DFT results

crystal & case & method & remark & lower limit of log10 of the uptake rate on bare Si over that on dried SiO2 (400 °C) & lower limit of log10 of the uptake rate on bare Si over that on dried SiO2 (500 °C) & lower limit of log10 of the uptake rate on bare Si over that on dried SiO2 (600 °C) & upper limit of log10 of the uptake rate on bare Si over that on dried SiO2 (400 °C) & upper limit of log10 of the uptake rate on bare Si over that on dried SiO2 (500 °C) & upper limit of log10 of the uptake rate on bare Si over that on dried SiO2 (600 °C) \\
\hline
bare Si(100), with buckled dimers (p(2×2)) versus dried amorphous SiO2, with strained, exposed Si and 1.4 free OH per nm² & initial uptake of GeH4 with no inhibitor, precursor at 10 Pa & transition-state theory on rev-vdW-DF2//r2SCAN+rVV10 (no better than guessing on published processes) & this method missed its lab check on sticking probabilities; first steps on ideal surfaces, not a film's selectivity; one patch of a glass that a learned potential made; the limits are for a further step that takes 1 s or no time; the slab has a lower form; this approach missed its lab check on selectivity; uptake on bare Si may be too low & 3.4 & 3.0 & 1.8 & 6.9 & 6.9 & 6.6 \\